First-principles data

LaCuC in C2/m, #12
functional: r2SCAN+rVV10
net spin moment: 0.00 Bohr magnetons per atom

Si3As2I3 in P-3
functional: HSE06+D3
net spin moment: 0.00 Bohr magnetons per atom

cadmium-doped AlAs containing 40 mol% GaAs, with a dopant concentration of 10^18.43 cm⁻³, grown at 500 °C and anion share 0.3
functional: VASP (PBEsol with hybrid band edges)
log10 p (cm^-3): 17.32
supersaturation expressed as a chemical potential difference: 0.577 eV

NV defect (q = −1) in 3C-SiC with one C atom in a back position and strain components of −2%, −2% and +0.5%
functional: VASP (PBE, k-mesh)
zero-phonon transition energy: 1.045 eV
spontaneous emission lifetime: 81.8 ns
permanent dipole moment change Δμz: 0.540 D

WSe2, doped with 10^19.4 cm⁻³ Ta, grown at 1100 °C with anion share 0.6
functional: HSE06 with PBEsol spin-orbit shift
thermal ionisation energy of the acceptor: 0.151 eV

GaP, doped with 10^15.3 cm⁻³ Be, grown at 600 °C with anion share 0.57 and 10^−1 bar of hydrogen, annealed at 550 °C
functional: HSE (33% exact exchange) defect energies in mass action
remark: an upper limit
log₁₀(compensating charge density/cm⁻³): 12

Sr3Be4N4Te in I4/mcm, #140
functional: an optimally tuned hybrid (PBE-based, with a spin-orbit correction)
calculated energy difference ΔEg between the smallest direct and fundamental band gaps using the optimally tuned (OT) hybrid: 0.07 eV

FeBe3 in Pm-3m, (111) surface
functional: PBE
vacuum work function: 5.12 eV

PdAu2TiO6(001) surface in C2/m, #12
functional: HSE06, with the vacuum from r2SCAN+rVV10
HSE06 ionisation potential (IP): 7.73 eV
electron affinity (EA) from the HSE06 hybrid functional: 5.06 eV

Mg- and In-doped CuGaO2 (N_Mg = 10^20.5 cm⁻³, N_In = 10^20.5 cm⁻³, T_growth = 1100 °C, anion share = 0.55, Cu share = 1)
functional: our DFT code (r2SCAN)
remark: a lower limit
decimal logarithm of the solubility in atoms per cubic centimetre: 21.50

GaIn3As4 on In2AsSb at +0.5% strain, cation first
functional: PBEsol
barrier strain magnitude: 5.92 %

Pa2SbTe in Fm-3m, #225, spin polarization neglected
functional: r2SCAN+rVV10
ΔEf: -0.63 eV atom⁻¹

rhodium tribromide (RhBr3) in C2/m, #12
functional: r2SCAN+rVV10
cell volume per atom: 25.9 Å^3/atom

Sc3ZnO in Pm-3m
functional: r2SCAN, harmonic
lowest optical phonon frequency ω_opt(Γ) in r2SCAN (< 0 if imaginary): 144 cm⁻¹
maximum Γ-point phonon frequency ω_max (r²SCAN, no non-analytic term correction): 506 cm⁻¹
lowest r2SCAN vibrational frequency among modes that double the unit cell (negative for an imaginary mode): 32 cm⁻¹
wavenumber of the largest imaginary mode at the r²SCAN level (written as negative, 0 if absent): 0 cm⁻¹
upper limit of the r2SCAN phonon spectrum: 506 cm⁻¹
mean vibrational frequency from the r²SCAN functional: 242 cm⁻¹

KNaO in P4/nmm, #129
functional: r2SCAN+rVV10
net spin moment: 0.00 Bohr magnetons per atom

caesium hexafluorotitanate (Cs2TiF6) in P-3m1, #164
functional: r2SCAN
electronic contribution to the dielectric constant from r2SCAN: 2.36

NbSe2Br2(001) surface in P-1, #2
functional: HSE06, with the vacuum from r2SCAN+rVV10
HSE06 ionisation potential (IP): 5.71 eV
HSE06 electron affinity of the most stable surface: 3.86 eV

K3BrCl2 in I4/mmm
functional: r2SCAN
electronic contribution to the dielectric constant from r2SCAN: 2.34

Li3TaTe4 in P-43m, #215, start: r²SCAN
functional: G0W0@r2SCAN
lowest direct QP gap from one-shot GW starting from r2SCAN: 3.53 eV
direct QP gap minus fundamental QP gap (G_0W_0 from r2SCAN): 0.30 eV

SrRhGa(210) surface in P2_13, #198
functional: r2SCAN+rVV10
surface energy per unit area: 1.03 J/m2

AgBiSbTe4 in R3m, #160
functional: r2SCAN+D4
cell volume per atom: 30.7 Å^3/atom

Cu2MnAl Heusler alloy in Fm-3m
functional: r2SCAN
ΔEf: -0.23 eV atom⁻¹

Y2CdO4 in Fd-3m, #227
functional: r2SCAN
ΔEf: -3.04 eV atom⁻¹

double perovskite cesium sodium scandium chloride in Fm-3m, #225, ion: Bi3+
functional: r2SCAN with spin-orbit coupling, ΔSCF
Bi³⁺ Stokes shift: 0.15 eV

NbOCl2 in C2
functional: r2SCAN+rVV10
ΔEf: -2.13 eV atom⁻¹
experiment: formation enthalpy = -774 kJ/mol (298 K)

Cu2GaAlO4 in C2/m
functional: HSE06
ΔEf: -1.80 eV atom⁻¹

Ca26PdS27 in I4/mmm, #139
functional: r2SCAN
cell volume per atom: 22.9 Å^3/atom

cubic AlN with 5% cubic GaN, doped with 10^17.85 cm⁻³ Mg, grown at 1400 °C with anion share 1 and 10^−1 bar of hydrogen, annealed at 800 °C
functional: our DFT code (r2SCAN)
remark: hydrogen from H2 or its compound with the anion, whichever gives it the lower chemical potential
Fermi energy εF at a temperature of 300 K: 0.228 eV

B1 indium monoselenide
functional: r2SCAN
calculated band gap: 0.00 eV
experiment: InSe (hexagonal): band gap = 1.32 eV (30 K)

Pt2InSn2 in P63mc
functional: r2SCAN
ΔEf: -0.55 eV atom⁻¹

H|Si2|H with 16.3×10¹² electrons per cm²
functional: our DFT code (LDA, charged gate)
Stark shift ΔEg: -5 meV
VG: 2.03 V
capacitive equivalent thickness: 1.64 nm

indium(III) hydroxide (In(OH)3) in R-3, #148
functional: r2SCAN
cell volume per atom: 9.1 Å^3/atom